Calculated properties

| formula | space group | theory | result | experimental value |
|---|---|---|---|---|
| C10H8Cl2N2OSV | P-1 | HSE06 | calculated min. direct gap 3.44 eV | - |
| CsSb4O6Br | P6/mmm | r2SCAN+rVV10 | calculated min. direct gap 3.35 eV; calculated band gap including spin-orbit coupling 3.15 eV | - |
| ZnTiSb(PO4)3 | R3c | r²SCAN | calculated min. direct gap 1.53 eV; calculated band gap including spin-orbit coupling 1.51 eV | - |
| C18H18N4O8S2Zn | P-1 | HSE06 | calculated min. direct gap 3.58 eV; calculated band gap including spin-orbit coupling 3.52 eV | - |
| Ba2LaV3O11 | P2_1/c | HSE06 | calculated min. direct gap 5.15 eV; calculated band gap including spin-orbit coupling 5.13 eV | - |
| CsCdAuS2 | Cmme | GW (G0W0@r2SCAN) | calculated min. direct gap 3.91 eV; renormalisation factor Z at the valence-band maximum 0.78; renormalisation factor Z at the conduction-band minimum 0.82; calculated band gap including spin-orbit coupling 3.53 eV; calculated minimum vertical band gap in the presence of SOC 3.67 eV | CsCdAuS2 (phase not stated): band gap 3.0 eV |
| YFeO4 | I4_1/amd | HSE06 | calculated min. direct gap 2.00 eV | - |
| NiBSe3 | C2/m | HSE06 | calculated min. direct gap 0.60 eV; calculated band gap including spin-orbit coupling 0.26 eV; calculated minimum vertical band gap in the presence of SOC 0.45 eV | - |
| Ca2NiFeN2 | Pmmm | HSE06 | calculated min. direct gap 0.08 eV | - |
| RbSbTe2 | R-3m | HSE06 | calculated min. direct gap 1.64 eV; calculated band gap including spin-orbit coupling 0.99 eV; calculated minimum vertical band gap in the presence of SOC 1.42 eV | - |
| Fr2KCrH6 | Fm-3m | HSE06 | calculated min. direct gap 4.64 eV; calculated band gap including spin-orbit coupling 4.63 eV | - |
| CsAcMnSe3 | Cmcm | HSE06 | calculated min. direct gap 3.09 eV; calculated band gap including spin-orbit coupling 3.06 eV | - |
| YbZr(PO4)2 | C2 | HSE06 | calculated min. direct gap 0.48 eV | - |
| Na3Bi3PaSe8 | R-3m | HSE06 | calculated min. direct gap 1.52 eV | - |
| CaAl2Se4 | I422 | HSE06 | calculated min. direct gap 3.86 eV; calculated band gap including spin-orbit coupling 3.72 eV | - |
| AgTeO4 | P-1 | HSE06 | calculated min. direct gap 1.99 eV; calculated band gap including spin-orbit coupling 1.75 eV | - |
| Y2Se2S | C2/m | HSE06 | calculated min. direct gap 2.57 eV; calculated band gap including spin-orbit coupling 2.17 eV | - |
| SrCeV2O8 | I-4m2 | HSE06 | calculated min. direct gap 3.08 eV; calculated band gap including spin-orbit coupling 2.93 eV; calculated minimum vertical band gap in the presence of SOC 2.93 eV | - |
| BiCdO3 | R3 | HSE06 | calculated min. direct gap 2.37 eV; calculated band gap including spin-orbit coupling 1.76 eV; calculated minimum vertical band gap in the presence of SOC 2.33 eV | - |
| K3CoBr5 | I4/mcm | r2SCAN+U+rVV10 | calculated min. direct gap 2.88 eV | - |
| Rb2SnBr2Cl2 | I4/mmm | HSE06 | calculated min. direct gap 1.91 eV; calculated band gap including spin-orbit coupling 1.72 eV; calculated minimum vertical band gap in the presence of SOC 1.72 eV | - |
| Fr4BrCl3 | Cmmm | HSE06 | calculated min. direct gap 5.30 eV; calculated band gap including spin-orbit coupling 5.06 eV; calculated minimum vertical band gap in the presence of SOC 5.08 eV | - |
| V2O3(OH)3 | P-1 | HSE06 | calculated min. direct gap 1.41 eV | - |
| C-type RhP3O9 | Cc | HSE06 | calculated min. direct gap 4.09 eV; calculated band gap including spin-orbit coupling 4.07 eV | - |